First-principles data

1. amorphous In-Ga oxide (In:Ga = 1:5), O atom (bonded to 3 Ga; 3.17 Å from the defect) at interstitial H (charge -1; as a hydroxyl; nearest metals Ga at 2.4 Å, In at 2.6 Å, Ga at 2.7 Å, Ga at 2.9 Å and Ga at 2.9 Å): HSE06 on r2SCAN geometries (remark: such values missed their lab check; a learned potential made the glass; metals trap two of the electrons, and in HSE06 such forms are almost never as stable as charge +1) NQCC C_Q for ¹⁷O 7.19 MHz
2. a-InGaZnO (In:Ga:Zn = 2:3:1), O atom (bonded to 1 In, 1 Ga and 1 Zn; 3.18 Å from the defect) at interstitial H (charge -1; as H on metal; nearest metals Ga at 1.7 Å, Zn at 1.7 Å, Ga at 2.5 Å, In at 3.5 Å and In at 3.6 Å): r2SCAN (remark: such values missed their lab check; a learned potential made the glass; usually not the lowest form at this charge; includes a lasting rearrangement of the glass) NQCC C_Q for ¹⁷O 5.23 MHz, quadrupolar asymmetry parameter η_Q 0.73
3. a-In-Zn-O (cation ratio In:Zn = 1:2), O atom (bonded to 2 In and 2 Zn at 1.96 to 2.16 Å), quenched structure 3, no defects: r2SCAN with semicore states (remark: such values missed their lab check; a learned potential made the glass) NQCC C_Q for ¹⁷O 1.78 MHz
4. a-InGaZnO (In:Ga:Zn = 3:2:1), O atom (bonded to 3 In at 2.02 to 2.10 Å), quenched structure 7, no defects: LAK on r2SCAN geometries (remark: such values missed their lab check; a learned potential made the glass) NQCC C_Q for ¹⁷O 4.98 MHz
5. a-Ga-Zn-O (cation ratio Ga:Zn = 5:1), O atom (bonded to 3 Ga; to 4 Ga without the defect; 2.64 Å from the defect) at an O vacancy with one H 2.8 Å away (charge -1; as H on metal; the missing O was bonded to 3 Ga; the metals nearest to the vacant site are Ga at 1.5 Å, Ga at 1.6 Å, Ga at 2.3 Å, Ga at 2.9 Å and Ga at 3.1 Å): HSE06 on r2SCAN geometries (remark: such values missed their lab check; a learned potential made the glass; metals trap two of the electrons) NQCC C_Q for ¹⁷O 3.47 MHz
6. amorphous In-Ga-Zn oxide (In:Ga:Zn = 5:1:6), O atom (neighbours Zn at 1.92 Å (which has 4 O), Zn at 1.96 Å (4 O), Zn at 2.01 Å (4 O), Ga at 2.10 Å (3 O); 3.09 Å from the defect) at an O vacancy holding one H (charge -1; as H on metal; the missing O was bonded to 2 In and 1 Ga; nearest metals Ga at 1.6 Å, In at 1.7 Å, In at 2.4 Å, Zn at 3.3 Å and Zn at 3.7 Å): HSE06 on r2SCAN geometries (remark: such values missed their lab check; a learned potential made the glass; it may ionize in a larger cell; metals trap two of the electrons, and in HSE06 such forms are almost never as stable as charge +1) NQCC C_Q for ¹⁷O 1.77 MHz, quadrupolar asymmetry parameter η_Q 0.52
7. amorphous In-Ga-Zn oxide (In:Ga:Zn = 2:1:2), O atom (bonded to 2 In and 1 Ga at 1.85 to 2.07 Å), defect-free, quenched sample 6: r2SCAN with semicore states (remark: such values missed their lab check; a learned potential made the glass) NQCC C_Q for ¹⁷O 4.78 MHz
8. a-In-Ga-O (cation ratio In:Ga = 3:1), O atom (bonded to 3 In and 1 Ga at 2.12 to 2.21 Å), quenched structure 6, no defects: LAK on r2SCAN geometries (remark: such values missed their lab check; a learned potential made the glass) NQCC C_Q for ¹⁷O -3.27 MHz
9. InGaZnO₄ (amorphous), O atom (neighbours Ga at 1.77 Å (which has 4 O), Ga at 1.82 Å (4 O); 3.6 Å from the defect) at an O vacancy with one H 2.1 Å away (charge -1; as H on metal; the missing O was bonded to 1 Ga and 2 Zn; the metals nearest to the vacant site are Zn at 1.4 Å, Ga at 1.6 Å, Zn at 2.8 Å, Zn at 3.4 Å and Zn at 3.6 Å): HSE06 on r2SCAN geometries (remark: such values missed their lab check; a learned potential made the glass; metals trap two of the electrons, and in HSE06 such forms are almost never as stable as charge +1; the sign means little, as η is near 1) NQCC C_Q for ¹⁷O -4.92 MHz, quadrupolar asymmetry parameter η_Q 0.92
10. a-In-Ga-O (cation ratio In:Ga = 2:1), O atom (bonded to 3 In; 2.92 Å from the defect) at interstitial H (charge +1; as a hydroxyl; nearest metals Ga at 2.5 Å, In at 2.7 Å, In at 2.8 Å, Ga at 3.1 Å and In at 3.1 Å): r2SCAN (remark: such values missed their lab check; a learned potential made the glass; includes a lasting rearrangement of the glass) NQCC C_Q for ¹⁷O 5.34 MHz, quadrupolar asymmetry parameter η_Q 0.34
11. a-Ga-Zn-O (cation ratio Ga:Zn = 1:5), O atom (bonded to 1 Ga and 2 Zn; 3.57 Å from the defect) at an O vacancy (charge +2; the missing O was bonded to 1 Ga and 2 Zn; nearest metals Zn at 1.8 Å, Zn at 1.8 Å, Ga at 2.9 Å, Zn at 3.1 Å and Zn at 3.5 Å): r2SCAN (remark: such values missed their lab check; a learned potential made the glass) NQCC C_Q for ¹⁷O 4.67 MHz, quadrupolar asymmetry parameter η_Q 0.20
12. a-Ga-Zn-O (cation ratio Ga:Zn = 1:1), O atom (bonded to 1 Ga and 2 Zn at 1.82 to 1.96 Å), quenched structure 4, no defects: r2SCAN with semicore states (remark: such values missed their lab check; a learned potential made the glass) NQCC C_Q for ¹⁷O 5.12 MHz
13. a-InGaZnO (In:Ga:Zn = 1:3:2), O atom (bonded to 2 In and 1 Ga; 2.82 Å from the defect) at an O vacancy holding one H (charge +1; as H on metal; the missing O was bonded to 2 In, 1 Ga and 1 Zn; nearest metals In at 2.0 Å, Zn at 2.1 Å, In at 2.4 Å, Ga at 3.0 Å and Ga at 3.3 Å): HSE06 on r2SCAN geometries (remark: such values missed their lab check; a learned potential made the glass) NQCC C_Q for ¹⁷O 5.39 MHz
14. a-In-Zn-O (cation ratio In:Zn = 1:1), O atom (bonded to 4 In; 2.63 Å from the defect) at an O vacancy holding two H (charge 0; as two H on metals; the missing O was bonded to 3 In and 1 Zn; nearest metals Zn at 1.9 Å, In at 2.1 Å, In at 2.2 Å, In at 2.8 Å and In at 3.0 Å): HSE06 on r2SCAN geometries (remark: such values missed their lab check; a learned potential made the glass) NQCC C_Q for ¹⁷O 2.73 MHz
15. a-In-Zn-O (cation ratio In:Zn = 1:3), O atom (bonded to 3 In; to 3 In and 1 Zn without the defect; 3.95 Å from the defect) at interstitial H (charge -1; as a hydroxyl; nearest metals Zn at 2.5 Å, Zn at 2.6 Å, Zn at 2.7 Å, Zn at 2.7 Å and Zn at 2.8 Å): HSE06 on r2SCAN geometries (remark: such values missed their lab check; a learned potential made the glass; it may ionize in a larger cell; metals trap two of the electrons, and in HSE06 such forms are almost never as stable as charge +1; includes a lasting rearrangement of the glass) NQCC C_Q for ¹⁷O 4.92 MHz
16. a-In-Ga-O (cation ratio In:Ga = 1:2), O atom (bonded to 1 In and 2 Ga; 3.58 Å from the defect) at interstitial H (charge +1; as a hydroxyl; nearest metals Ga at 2.4 Å, Ga at 2.5 Å, In at 2.6 Å, Ga at 2.9 Å and In at 3.3 Å): r2SCAN (remark: such values missed their lab check; a learned potential made the glass; includes a lasting rearrangement of the glass) NQCC C_Q for ¹⁷O 5.01 MHz, quadrupolar asymmetry parameter η_Q 0.52
17. a-InGaZnO (In:Ga:Zn = 10:1:1), O atom (bonded to 3 In and 1 Zn at 2.04 to 2.28 Å), quenched structure 5, no defects: LAK on r2SCAN geometries (remark: such values missed their lab check; a learned potential made the glass) NQCC C_Q for ¹⁷O 3.24 MHz
18. In₂O₃ (amorphous), O atom (bonded to 4 In at 2.17 to 2.30 Å), quenched structure 5, no defects: LAK on r2SCAN geometries (remark: such values missed their lab check; a learned potential made the glass) NQCC C_Q for ¹⁷O 1.88 MHz
19. amorphous In-Ga-Zn oxide (In:Ga:Zn = 2:1:3), O atom (bonded to 2 In and 1 Zn; 3.11 Å from the defect) at an O vacancy holding one H (charge +1; as H on metal; the missing O was bonded to 1 In and 2 Zn; nearest metals Zn at 1.8 Å, In at 2.0 Å, Zn at 2.6 Å, Zn at 3.4 Å and Zn at 3.4 Å): HSE06 on r2SCAN geometries (remark: such values missed their lab check; a learned potential made the glass) NQCC C_Q for ¹⁷O 6.02 MHz
20. a-InGaZnO (In:Ga:Zn = 1:4:1), O atom (bonded to 2 Ga and 1 Zn; 3.39 Å from the defect) at interstitial H (charge +1; as a hydroxyl; nearest metals Ga at 2.5 Å, Ga at 2.5 Å, Ga at 2.8 Å, Ga at 2.8 Å and In at 3.0 Å): LAK on r2SCAN geometries (remark: such values missed their lab check; a learned potential made the glass) NQCC C_Q for ¹⁷O 3.87 MHz
21. a-In-Zn-O (cation ratio In:Zn = 1:5), O atom (neighbours Zn at 1.98 Å (which has 4 O), Zn at 2.02 Å (4 O), In at 2.18 Å (5 O), In at 2.34 Å (5 O); 2.62 Å from the defect) at an O vacancy holding one H (charge +1; as H on metal; the missing O was bonded to 2 In and 1 Zn; nearest metals Zn at 2.0 Å, In at 2.1 Å, In at 2.5 Å, Zn at 2.8 Å and Zn at 3.2 Å): LAK on r2SCAN geometries (remark: such values missed their lab check; a learned potential made the glass; the sign means little, as η is near 1) NQCC C_Q for ¹⁷O -2.25 MHz, quadrupolar asymmetry parameter η_Q 0.87
22. a-In-Zn-O (cation ratio In:Zn = 2:1), O atom (bonded to 2 In and 2 Zn; 2.84 Å from the defect) at an O vacancy holding one H (charge +1; as H on metal; the missing O was bonded to 3 In; nearest metals In at 2.1 Å, In at 2.2 Å, In at 2.5 Å, Zn at 3.1 Å and Zn at 3.1 Å): HSE06 on r2SCAN geometries (remark: such values missed their lab check; a learned potential made the glass) NQCC C_Q for ¹⁷O 3.07 MHz
23. a-Ga-Zn-O (cation ratio Ga:Zn = 2:1), O atom (of a hydroxyl; neighbours Zn at 1.98 Å (which has 3 O), Zn at 2.00 Å (4 O); H at 0.977 Å; 0.98 Å from the defect) at interstitial H (charge -1; as a hydroxyl; nearest metals Zn at 2.2 Å, Zn at 2.5 Å, Ga at 2.5 Å, Ga at 2.7 Å and Ga at 2.7 Å): HSE06 on r2SCAN geometries (remark: such values missed their lab check; a learned potential made the glass; the structure isn't a minimum in HSE06; metals trap two of the electrons; includes a lasting rearrangement of the glass) NQCC C_Q for ¹⁷O -5.97 MHz, quadrupolar asymmetry parameter η_Q 0.58
24. Ga₂O₃ (amorphous), O atom (bonded to 3 Ga; 3.59 Å from the defect) (the higher in coupling of 2 such) at interstitial H (charge -1; as a hydroxyl; nearest metals Ga at 2.4 Å, Ga at 2.5 Å, Ga at 2.7 Å, Ga at 2.9 Å and Ga at 3.2 Å): HSE06 on r2SCAN geometries (remark: such values missed their lab check; a learned potential made the glass; metals trap two of the electrons; includes a lasting rearrangement of the glass) NQCC C_Q for ¹⁷O 3.39 MHz